Calculated properties

Within PBEsol, the (010) surface of NbW2Mo (space group Cmm2) (4.5 Å film) is found to have an average nearest-neighbour interatomic distance of 2.570 Å, a distance between the top and bottom atomic planes of the slab of 2.384 Å and a smallest interatomic separation of 2.507 Å.
The (0 0 1) facet of FeSi-type ruthenium monosilicide (space group P213, #198) (7.0 Å slab) was studied in PBEsol, where its average nearest-neighbour interatomic distance equals 2.419 Å, its distance between the top and bottom atomic planes of the slab equals 5.430 Å and its smallest interatomic separation equals 2.409 Å.
A sheet of Ti4S2Te5Se was studied in LDA, where its average nearest-neighbour interatomic distance equals 2.533 Å, its thickness excluding van der Waals radii equals 3.701 Å, its cell length b equals 12.10 Å, its mean separation ⟨d⟩ between selenium and its 3 closest neighbors equals 2.492 Å and its mean separation ⟨d⟩ between tellurium and its 3 closest neighbors equals 2.734 Å.
The (0 0 1) facet of rutile vanadium(IV) oxide (space group P42/mnm, #136) (5.7 Å slab) was studied in PBE, where its average nearest-neighbour interatomic distance equals 1.780 Å, its distance between the top and bottom atomic planes of the slab equals 4.496 Å and its smallest interatomic separation equals 1.746 Å.